| Compound | System | Method | Remark | Lower limit of log10 of the uptake-rate ratio Cu(111)/SiOCH at 150 °C | Lower limit of log10 of the uptake-rate ratio Cu(111)/SiOCH at 250 °C | Lower limit of log10 of the uptake-rate ratio Cu(111)/SiOCH at 350 °C | Upper limit of log10(R_Cu(111)/R_SiOCH) for uptake at 150 °C | Upper limit of log10(R_Cu(111)/R_SiOCH) for uptake at 250 °C | Upper limit of log10(R_Cu(111)/R_SiOCH) for uptake at 350 °C |
|---|---|---|---|---|---|---|---|---|---|
| bare Cu(111) against SiOCH (modelled by methylated amorphous SiO$_2$ with 2.8 Si-CH$_3$ and 1.4 OH per nm²) | initial uptake of bis(ethylcyclopentadienyl)ruthenium after the inhibitor tris(dimethylamino)(methyl)silane (100 Pa; a full layer wherever it stays), under 10 Pa of precursor | transition-state theory on optB88-vdW//r2SCAN+rVV10 (no better than guessing on published processes) | r2SCAN+rVV10 missed its lab check on sticking probabilities; first steps on ideal surfaces, not a film's selectivity; one patch of a glass that a learned potential made; the limits are for a further step that takes 1 s or no time; the slab may have a lower form; this approach missed its lab check on selectivity; uptake on Cu(111) may be too high | 19.7 | 15.0 | 11.9 | 24.7 | 18.4 | 14.7 |